compound, theory, remark, result
"Pm-3m BaZrO3(100) on F-43m GaAs(100), fit 2", r2SCAN+rVV10 with HSE06 band edges, -, valence band offset Ev(BaZrO₃) − Ev(GaAs) -2.43 eV; conduction band offset Ec(BaZrO₃) − Ec(GaAs) 0.942 eV
orthorhombic RbO(011) on tetragonal BaTe₃(101), r2SCAN+rVV10 with HSE06 band edges, -, valence band offset Ev(RbO) − Ev(BaTe₃) 0.326 eV; conduction band offset Ec(RbO) − Ec(BaTe₃) 2.44 eV
orthorhombic Ca₂Sn(100) on orthorhombic CaSO₄(010), r2SCAN+rVV10 with HSE06 band edges, -, valence band offset Ev(Ca₂Sn) − Ev(CaSO₄) 5.98 eV; conduction band offset Ec(Ca₂Sn) − Ec(CaSO₄) -1.86 eV
Fm-3m SrS(100) on I4/mmm Ba3In2O6(001), r2SCAN+rVV10 with HSE06 band edges, -, valence band offset Ev(SrS) − Ev(Ba₃In₂O₆) 1.08 eV; conduction band offset Ec(SrS) − Ec(Ba₃In₂O₆) 2.38 eV
Fm-3m SrS(100) on Pm-3m SrTiO3(100), r2SCAN+rVV10 with HSE06 band edges, -, valence band offset Ev(SrS) − Ev(SrTiO₃) 1.48 eV; conduction band offset Ec(SrS) − Ec(SrTiO₃) 1.56 eV
hexagonal Li₃P(0001) on orthorhombic Cu₂CdGeS₄(010), r2SCAN+rVV10 with HSE06 band edges, -, valence band offset Ev(Li₃P) − Ev(Cu₂CdGeS₄) 0.486 eV; conduction band offset Ec(Li₃P) − Ec(Cu₂CdGeS₄) 0.0738 eV
P63/mmc LiO(0001) on I-42d AgAlSe2(103), r2SCAN+rVV10 with HSE06 band edges, -, valence band offset Ev(LiO) − Ev(AgAlSe₂) 0.266 eV; conduction band offset Ec(LiO) − Ec(AgAlSe₂) 2.32 eV
"cubic HfPdSn(110) on rhombohedral AgScO₂(011̄2), lattice match 2", r2SCAN+rVV10 with HSE06 band edges, -, valence band offset Ev(HfPdSn) − Ev(AgScO₂) 1.85 eV; conduction band offset Ec(HfPdSn) − Ec(AgScO₂) -1.09 eV
half-Heusler ZrCoBi(110) on tetragonal CuGaS₂(110), r2SCAN+rVV10 with HSE06 band edges, -, valence band offset Ev(ZrCoBi) − Ev(CuGaS₂) 0.469 eV; conduction band offset Ec(ZrCoBi) − Ec(CuGaS₂) -0.419 eV
cubic PbS(100) on orthorhombic Al₄CO₄(010), r2SCAN+rVV10 with HSE06 band edges, -, valence band offset Ev(PbS) − Ev(Al₄CO₄) 3.34 eV; conduction band offset Ec(PbS) − Ec(Al₄CO₄) -1.43 eV
cubic MgTe₂(110) on cubic CdS(110), r2SCAN+rVV10 with HSE06 band edges, -, valence band offset Ev(MgTe₂) − Ev(CdS) 0.893 eV; conduction band offset Ec(MgTe₂) − Ec(CdS) 0.525 eV
I41/amd NbBO4(110) on Pm-3m SrTiO3(100), r2SCAN+rVV10 with HSE06 band edges, -, valence band offset Ev(NbBO₄) − Ev(SrTiO₃) -0.589 eV; conduction band offset Ec(NbBO₄) − Ec(SrTiO₃) 0.378 eV
"orthorhombic ScAlN₂(010) [wurtzite (10-10)] on orthorhombic BiNbO₄(110), lattice match 3", r2SCAN+rVV10 with HSE06 band edges, -, valence band offset Ev(ScAlN₂) − Ev(BiNbO₄) 1.45 eV; conduction band offset Ec(ScAlN₂) − Ec(BiNbO₄) 1.52 eV
trigonal BaMg₂Bi₂(0001) on ε-GaSe(0001), r2SCAN+rVV10 with HSE06 band edges, -, valence band offset Ev(BaMg₂Bi₂) − Ev(GaSe) 1.86 eV; conduction band offset Ec(BaMg₂Bi₂) − Ec(GaSe) 0.650 eV
monoclinic Al₂O₃(100) on tetragonal MgSiAs₂(100), r2SCAN+rVV10 with HSE06 band edges, -, valence band offset Ev(Al₂O₃) − Ev(MgSiAs₂) -4.21 eV; conduction band offset Ec(Al₂O₃) − Ec(MgSiAs₂) 0.671 eV
Immm LiC(101) on R3m BaTiO3(11-20), r2SCAN+rVV10 with HSE06 band edges, -, valence band offset Ev(LiC) − Ev(BaTiO₃) 0.0254 eV; conduction band offset Ec(LiC) − Ec(BaTiO₃) 1.00 eV
Fm-3m CaO(100) on Fm-3m NaF(100), r2SCAN+rVV10 with HSE06 band edges, -, valence band offset Ev(CaO) − Ev(NaF) 3.49 eV; conduction band offset Ec(CaO) − Ec(NaF) -0.0377 eV
tetragonal AlInP₂(100) [zincblende (110)] on cubic CeO₂(110), r2SCAN+rVV10 with HSE06 band edges, -, valence band offset Ev(AlInP₂) − Ev(CeO₂) 2.54 eV; conduction band offset Ec(AlInP₂) − Ec(CeO₂) 1.25 eV
tetragonal Na₃PaF₈(001) on defect chalcopyrite ZnAl₂Se₄(100), r2SCAN+rVV10 with HSE06 band edges, -, valence band offset Ev(Na₃PaF₈) − Ev(ZnAl₂Se₄) -0.765 eV; conduction band offset Ec(Na₃PaF₈) − Ec(ZnAl₂Se₄) 2.31 eV
orthorhombic NdRhO₃(100) on hexagonal BeO(101̄0), r2SCAN+rVV10 with HSE06 band edges, 4f levels left out, valence band offset Ev(NdRhO₃) − Ev(BeO) 1.61 eV; conduction band offset Ec(NdRhO₃) − Ec(BeO) -5.72 eV
"trigonal Cs₂PtC₂(112̄0) on monoclinic BiVO₄(010), lattice match 2", r2SCAN+rVV10 with HSE06 band edges, -, valence band offset Ev(Cs₂PtC₂) − Ev(BiVO₄) 2.46 eV; conduction band offset Ec(Cs₂PtC₂) − Ec(BiVO₄) 0.837 eV
monoclinic Cu₂SnS₃(010) on hexagonal BN(0001), r2SCAN+rVV10 with HSE06 band edges, -, valence band offset Ev(Cu₂SnS₃) − Ev(BN) 1.18 eV; conduction band offset Ec(Cu₂SnS₃) − Ec(BN) -3.73 eV
Fd-3m MgSc2S4(100) on Fm-3m LaN(100), r2SCAN+rVV10 with HSE06 band edges, -, valence band offset Ev(MgSc₂S₄) − Ev(LaN) -2.07 eV; conduction band offset Ec(MgSc₂S₄) − Ec(LaN) -0.105 eV
rhombohedral Cs₂O(0001) on trigonal Te(101̄0), r2SCAN+rVV10 with HSE06 band edges, -, valence band offset Ev(Cs₂O) − Ev(Te) 0.0262 eV; conduction band offset Ec(Cs₂O) − Ec(Te) 1.88 eV